## orthorhombic CrTi2 (Cmcm), +2.4% [010] uniaxial strain
HSE06 results
density of states within about 0.2 eV of the Fermi level: 0.879 states/eV per atom
energy relative to the unstrained cell: 4.809 meV/atom
uniaxial stress, positive in tension: 4.396 GPa

## cubic InIr3 (Pm-3m)
r2SCAN+SOC results
density of states within about 0.2 eV of the Fermi level: 0.920 states/eV per atom

## orthorhombic Ag2TeS (Cmc21)
OFR2 results
density of states within about 0.2 eV of the Fermi level: 0.139 states/eV per atom

## tetragonal Bi4AuIn3 (I-42m), lattice fixed to that of In3AuSb4
r2SCAN results
density of states within about 0.2 eV of the Fermi level: 0.453 states/eV per atom

## Zr2CO (R-3m), +1% uniaxial strain along [0001]
PBEsol results
density of states within about 0.2 eV of the Fermi level: 0.298 states/eV per atom
mean Fermi velocity: 6.701 10⁵ m/s
Drude plasma energy (mean over directions): 5.970 eV
Drude plasma energy (in the basal plane): 6.776 eV
Drude plasma energy (along c): 3.888 eV
resistivity times mean free path, ρλ (mean over directions): 11.40 10⁻¹⁶ Ω m²

## LaCo2SiGe (I4mm)
r2SCAN+SOC results
density of states within about 0.2 eV of the Fermi level: 0.656 states/eV per atom

## tetragonal NiFe2Hf3 (P4/mmm)
r2SCAN results
density of states within about 0.2 eV of the Fermi level: 0.746 states/eV per atom

## cubic GaRe (P213)
HSE06 results
density of states within about 0.2 eV of the Fermi level: 0.603 states/eV per atom

## trigonal SnAgAuPd2 (P3m1)
PBEsol results
density of states within about 0.2 eV of the Fermi level: 0.449 states/eV per atom
shear modulus (Hill average): 24.67 GPa
Young's modulus (Hill average): 69.52 GPa
elastic constant C11: 166.5 GPa
elastic constant C12: 121.3 GPa
elastic constant C13: 89.75 GPa

## RhCu4Al5 (P4/m)
OFR2 results
density of states within about 0.2 eV of the Fermi level: 0.228 states/eV per atom

## trigonal CdP2 (P-3m1)
MS2 results
density of states within about 0.2 eV of the Fermi level: 0.146 states/eV per atom

## cubic Pt7Co (Fm-3m)
HSE06 results
remark: doubtful
density of states within about 0.2 eV of the Fermi level: 0.510 states/eV per atom
spin polarisation near the Fermi level: -13.01 %
shear modulus (Hill average): 100.1 GPa
Young's modulus (Hill average): 265.6 GPa
elastic constant C11: 349.4 GPa
elastic constant C12: 208.4 GPa